DFT results

Within rev-vdW-DF2, the band of the bend of NH bonded to two Si (the 2nd highest in wavenumber of 3 such; one mode per cell) at the reacting site after the step N-H* + SiMe2(NMe2)2 → N-SiMe2(NMe2)* + HNMe2 on β-Si3N4(0001) surface terminated with 6.0 NH2 and 6.0 NH per nm² (simulation cell of 1.5 nm²) (remark: such values missed their lab check in r2SCAN+rVV10; the product may have lower forms) is found to have a harmonic wavenumber of 1189 cm-1.
Within PBEsol on rescaled r2SCAN geometries, a free-standing (100) slab, 0.75 nm thick, of IrAl in Pm-3m, No. 221 (5-layer slab, Al-terminated on both sides) is found to have a max. site magnetic moment of 0.06 Bohr magnetons, a lowest site magnetic moment (largest moment taken as positive) of -0.06 Bohr magnetons and a signed sum of atomic magnetic moments in the 5-atom cell of 0.00 Bohr magnetons.